Computed values

## Mn-substituted β-Ga2O3 (C2/m, Mn on Ga sites, Mn/(Mn+Ga) = 8.33 at.%, 3.2×10²¹ cm⁻³), ordered neutral dopants, site CN = 6 (O neighbors), undoped-host lattice (r2SCAN), site sym. m, w/o SOC
HSE06 on r²SCAN geometries results
remark: not checked against measurements; another form is close in energy, and other methods may prefer it
Mn share of the CB edge: 2.2 %
E_c(minority spin) − E_c(majority spin): 0.025 eV